Computed values

r2SCAN run on Mg5HfAg4 intermetallic (P4/mmm) finished: energy of formation = -0.12 eV/atom
RPA@r2SCAN run on V3Cr4W intermetallic (Im-3m) finished: energy of formation = -0.06 eV/atom
r2SCAN run on Ag2Cu3Al (P2/m) finished: energy of formation = -0.02 eV/atom
rVV10 run on HfSn2S6 (P-31m), sheet, 1 layer finished: energy of formation = -0.75 eV/atom
OFR2 run on Ga2CrAlO6 (gallium chromium aluminum oxide) (R3) finished: energy of formation = -2.27 eV/atom
HSE06 run on Li14Mn2O9 (P-3) (remark: doubtful: it includes the strain energy of another functional's geometry) finished: energy of formation = -1.85 eV/atom
LDA run on GeLa8S3Se4 (R-3m) finished: energy of formation = -2.03 eV/atom
LDA run on Ti2In intermetallic (P6_3/mmc) (remark: doubtful: it includes the strain energy of another functional's geometry) finished: energy of formation = -0.17 eV/atom
rev-vdW-DF2 run on La2Rh3Zn intermetallic (P6_3/mmc) (remark: doubtful: it includes the strain energy of another functional's geometry) finished: energy of formation = -0.62 eV/atom
SCAN+rVV10 run on Hf4S5SeTe2 (Pm) (remark: doubtful: it includes the strain energy of another functional's geometry) finished: energy of formation = -1.53 eV/atom
PBEsol run on NiGaSn2O6 (R3) finished: energy of formation = -1.44 eV/atom
PET-MAD-S 1.6 (machine-learned potential) run on Y2Cu3Al2 intermetallic (C2/m) finished: energy of formation = -0.36 eV/atom
r2SCAN run on TaPd2 intermetallic (Immm) finished: energy of formation = -0.46 eV/atom
PBEsol run on Sc3Zr (Pmmn) finished: energy of formation = 0.00 eV/atom
LDA run on Bi2PbPo4 (R-3m) finished: energy of formation = -0.15 eV/atom
r2SCAN run on Sc2ZnAl (P4/mmm) finished: energy of formation = -0.47 eV/atom
SevenNet-0 (machine-learned potential) run on Pd5Ag7 intermetallic (C2/m) finished: energy of formation = -0.04 eV/atom
SOGGA run on Ca3RhIn3Ge2 (P-62m) (remark: doubtful: it includes the strain energy of another functional's geometry) finished: energy of formation = -0.57 eV/atom
PBEsol+D3 run on Cd2HgSeTe2 (Cmc2_1) (remark: doubtful: it includes the strain energy of another functional's geometry) finished: energy of formation = -0.26 eV/atom
HSE06 run on Br2Cl4Cs2Sn (I4/mmm) finished: energy of formation = -1.57 eV/atom
PET-OMat-S (machine-learned potential) run on CdPb2SSe2 (Imm2) finished: energy of formation = -0.52 eV/atom
HSE06 run on Ca4Cd3Ag intermetallic (Im-3m) finished: energy of formation = -0.30 eV/atom
PBEsol run on Ba5Mg4Ga intermetallic (P4/mmm) finished: energy of formation = -0.12 eV/atom
OFR2 run on LaAg3Al intermetallic (I4mm) (remark: doubtful: it includes the strain energy of another functional's geometry) finished: energy of formation = -0.24 eV/atom
vdW-DF run on BaSrMgIn intermetallic (F-43m) (remark: doubtful: it includes the strain energy of another functional's geometry) finished: energy of formation = -0.38 eV/atom
MACE-MPA-0 (machine-learned potential) run on MgNbOsGa intermetallic (F-43m) finished: energy of formation = -0.17 eV/atom
HSE06 run on Pt2NiCu3 intermetallic (I4_1/amd) (remark: doubtful: it includes the strain energy of another functional's geometry) finished: energy of formation = -0.08 eV/atom
r2SCAN run on Co2PtNiCu4 (P3m1) finished: energy of formation = 0.08 eV/atom
optB88-vdW run on Au2Ir2Mg8RhRu3 (Pm) (remark: doubtful: it includes the strain energy of another functional's geometry) finished: energy of formation = -0.28 eV/atom
rev-vdW-DF2 run on SrCa5Zn6 intermetallic (Cmmm) (remark: doubtful: it includes the strain energy of another functional's geometry) finished: energy of formation = -0.26 eV/atom
HSE06 run on C2Ge5Sn3 (Imm2) (remark: doubtful: it includes the strain energy of another functional's geometry) finished: energy of formation = 0.61 eV/atom
N12 run on HfZr2MoC4 (hafnium zirconium molybdenum carbide) (R3m) (remark: doubtful: it includes the strain energy of another functional's geometry) finished: energy of formation = -0.65 eV/atom